Simulation summary

formula  symmetry  system  functional  remark  result
CsZnAs  C2/m  at 4 GPa  r²SCAN  -  lowest ω$_{opt}$(Γ) (< 0 if imaginary) 47.49 1/cm; mean electronic dielectric constant ε$_∞$ 6.952; directionally averaged long-wavelength refractive index 2.637
SrPdMnSiGe  C2  -  PET-OMat-S (machine-learned potential)  -  cell volume per atom 18.4 Å3/atom
Mo2Co3Cu  P-6m2  -  r²SCAN  doubtful: two programs disagree under PBEsol  magnetization M 0.68 μB per atom
Y$_4$NO$_3$  Pm$\bar{3}$m  -  HSE  -  ν (Hill average) 0.237; polycrystalline longitudinal sound velocity 7.037 km/s; v$_t$ (polycrystal) 4.131 km/s; Θ$_D$ (elastic) 568.1 K
AuMg$_2$N  R3m  -  LDA  -  electronic density of states near the Fermi level (within about 0.2 eV) 0.144 states/eV per atom
Ni$_2$PtPdGeSi  P4mm  -  HSE  -  formation enthalpy -0.67 eV per atom
InPtTi  P6$_3$/mmc  -  PBEsol+DMFT  -  maximum dynamically screened moment of a d shell in the paramagnetic state 0.277 μB; largest equal-time local magnetic moment of any d shell 1.648 μB; quasiparticle mass enhancement 1.248
VGaO$_4$  F$\bar{4}$3m  -  GGA-PBEsol  without LO-TO splitting  highest Γ-point phonon frequency 1022 1/cm